Computed values

[HSE] Ag2Te2Se in C2/m, (100) surface, 6.9 Å film (remark: doubtful: it includes the strain energy of another functional's geometry): surface energy = 0.37 J m⁻²
[GGA-PBEsol] tetragonal TiPd2 in I4/mmm (remark: doubtful: it relaxed to a cell whose proportions differ from the given one's by over 8%): theoretical energy band gap = 0.00 eV
[r²SCAN] SbAsO3, neutral As_{Sb} in a sheet, 30-atom supercell (remark: doubtful): E_vac − E_CBM = 1.76 eV
[r²SCAN] tetragonal CrPt6In in P4/mmm, Mn_{Cr}, substituted fraction x = 1/4: substitutional energy = -0.81 eV
[r²SCAN+rVV10] monoclinic Hf2NbVN4 (010) in Cm, 4.7 Å thin film: surface energy = 3.08 J m⁻²
[PET-MAD-S 1.6 (machine-learned potential)] Mg2Pd3Sb in P-3m1: lowest zone-center optical phonon frequency (negative if imaginary) = 72.70 1/cm
[DFT-LDA] RuB2 in Pmmn, Ti substituting for Ru, 1 in 8: density of electronic states g(E) within roughly 0.4 eV on either side of the Fermi level = 0.245 states/eV per atom
[DFT-LDA] monoclinic Pt7Ag5 (001) in C2/m, 20.6 Å thin film (remark: doubtful: it includes the strain energy of another functional's geometry): surface energy = 1.92 J m⁻²